Computed values

Within r2SCAN+D3(BJ), a (010) slab of α-HGaO2 (film thickness 7.4 Å) is found to have an ionisation energy of 6.94 eV.